First-principles data

| crystal | case | functional | remark | min. harmonic freq. in the band [cm⁻¹] | max. harmonic freq. in the band [cm⁻¹] |
|---|---|---|---|---|---|
| amorphous SiO2 with a surface OH density of 4.1 nm⁻² | band of the bend of CH bonded to two C and Hf (mixed with the C-C stretch of CH bonded to two C and Hf; the 3rd highest in wavenumber of 5 such; 2 modes per cell) at the reacting site before the step O-H* + O-Hf(C5H5)(NMe2)2* → (O)2Hf(C5H5)(NMe2)* + HNMe2 (earlier: HfCp(NMe2)3 binds at O-H and loses NMe2 as HNMe2), 1.5 nm² cell | r²SCAN+rVV10 | such values missed their lab check in r2SCAN+rVV10; one small patch, and a learned potential made the glass | 1031 | 1039 |